First-principles data

With r²SCAN, we obtain for La₂NiFeO₆ (P2₁/c) a ρ of 6.92 g/cm3, a formation energy with respect to competing phases of 5 meV/atom and a cohesive energy (E_coh) of 6.06 eV atom⁻¹. Calculations on Na2Ca3Sb4 (P21/c) with PBEsol yield a ρ of 4.23 g/cm3. Calculations on Rb2HfF6 (Fm-3m) with r²SCAN yield a ρ of 4.52 g/cm3 and a cohesive energy (E_coh) of 5.11 eV atom⁻¹. Calculations on CuPt-ordered GaSb₀.₅As₀.₅ with PBE yield a ρ of 5.19 g/cm3, a formation energy with respect to competing phases of 34 meV/atom, a cohesive energy (E_coh) of 2.95 eV atom⁻¹ and a density of states at the Fermi energy of 0.026 per eV per atom. Calculations on MgCoNi (Cmcm) with r²SCAN yield a ρ of 6.00 g/cm3, a formation energy with respect to competing phases of 32 meV/atom, a cohesive energy (E_coh) of 3.76 eV atom⁻¹ and a density of states at the Fermi energy of 0.60 per eV per atom. Calculations on SrLaCoFeO₆ (F4̄3m) with r2SCAN+U yield a ρ of 6.40 g/cm3 and a formation energy with respect to competing phases of 7 meV/atom. With r²SCAN, we obtain for KAl₂PS₆ (I422) a ρ of 1.91 g/cm3 and a cohesive energy (E_coh) of 3.95 eV atom⁻¹. Calculations on Ac₂SbI₃ (Pc) with r2SCAN+D4 yield a ρ of 6.07 g/cm3 and a formation energy with respect to competing phases of 165 meV/atom.